With r2SCAN on r2SCAN+rVV10 geometries, we obtain for reacted CF2 (inserted into a surface Si-O bond) on amorphous SiO2 with 4.1 OH per nm² (coverage 0.69 per nm²) (remark: one small patch, and a learned potential made the glass; the surface is metastable, as it has a lower form; other products may be lower) a shift of the vacuum level by the adsorbate (relative to the adsorbate-free surface) of 0.34 eV.